Calculated properties

[r²SCAN] V3Al2C (space group P4_132, cubic): incompressibility = 200 GPa
[r²SCAN] Sr2Pd7 (space group R-3m): incompressibility = 109 GPa
[r²SCAN] SrB12H12 (space group P31c): incompressibility = 22 GPa
[r²SCAN] HfTaNb4 (space group C2/m, monoclinic): incompressibility = 160 GPa
[r²SCAN] HfZr4Fe5 (space group P4/mmm): incompressibility = 129 GPa
[r²SCAN] Mg5Zn4Ga (space group P4/mmm, tetragonal): incompressibility = 56 GPa
[r²SCAN] Ti2RhIn (space group P4/mmm, tetragonal): incompressibility = 131 GPa
[r²SCAN] Ni5SnAs (space group P4/mmm, tetragonal): incompressibility = 179 GPa
[r²SCAN] Ta5Nb4Rh2 (space group C2/m, monoclinic): incompressibility = 211 GPa
[r2SCAN+rVV10] C10H12CdN4O4 (space group P-1, triclinic): incompressibility = 18 GPa
[r²SCAN] TiCrNi6 (space group P-6m2): incompressibility = 204 GPa
[r²SCAN] perovskite-type TbRh3B: incompressibility = 195 GPa
[r2SCAN+rVV10] rhombohedral perovskite CsGeCl3: incompressibility = 15 GPa
[r²SCAN] alpha-Ba2ZrF8: incompressibility = 56 GPa
[r²SCAN] Sr2InTaO6 (space group P21/c): incompressibility = 161 GPa
[r2SCAN+rVV10] C16H20CuN4O6 (space group P-1, triclinic): incompressibility = 20 GPa